r²SCAN run on RhIr2Sn3 (space group P63/mmc) finished: volume per atom = 19.3 Å³/atom
HSE run on Al9O3N7 (space group R3m) finished: calculated direct gap Eg^dir = 2.85 eV
r²SCAN run on Pt2Sn2SeS (space group P21) finished: modulus of rigidity = 64 GPa, E = 163 GPa
DD-r2SCANH with spin-orbit coupling run on LaOBr (space group P4/nmm) finished: excess of the smallest direct bandgap over the fundamental bandgap at the DD-r2SCANH level = 0.00 eV
HSE06, on the structure from r2SCAN+U, of the electrons alone, at long wavelengths run on Na10Cu5Ti4SnO20 (space group C2/m) finished: optical refractive index = 1.985, double refraction = 0.422
r2SCAN+rVV10 run on In3AsS3 (space group Cm), (20-1) slab (remark: may be polar) finished: surface energy γ = 0.60 J m-2
r²SCAN run on Hf16N15 (space group Im-3m) finished: volume per atom = 11.9 Å³/atom
r²SCAN run on SrIr2O4 (space group Pnma) finished: modulus of rigidity = 79 GPa, E = 209 GPa